Simulation summary

| formula | symmetry | case | method | calculated Eg [eV] |
|---|---|---|---|---|
| Li12BiSb3 | #44 | - | hybrid DFT (HSE06) | 0.85 |
| Tl4InI5(010) surface | #71 | 10.3 Å slab | hybrid DFT (HSE06) | 2.84 |
| InGaAl8P8Sb2 | #5 | - | GW (G₀W₀@r2SCAN) | 1.16 |
| Ba2AgCuO4 | #123 | - | DFT (LDA) | 0.00 |
| Sr2CaSnTe4 | #10 | - | DFT (r2SCAN) | 2.04 |
| PdNiSb | #216 | - | r2SCAN+rVV10 | 0.00 |
| CuZnOS(11-20) surface | #156 | 6.6 Å slab | DFT (r2SCAN) | 0.00 |
| Sc2Au3In(10-10) surface | #164 | 8.2 Å slab | mBEEF | 0.00 |
| La3Cu4Al2In2 | #42 | - | DFT (r2SCAN) | 0.00 |
| La2PtSi2(010) surface | #12 | 6.4 Å slab | HSE03 | 0.00 |
| Y2ScZr3N6(010) surface | #12 | 4.9 Å slab | DFT (LDA) | 0.00 |
| La2Au4Ag3 | - | slab model of the (001) surface, with a thickness of about 7 Å, orientation given in the ordered crystal's own axes | DFT (PBEsol) | 0.00 |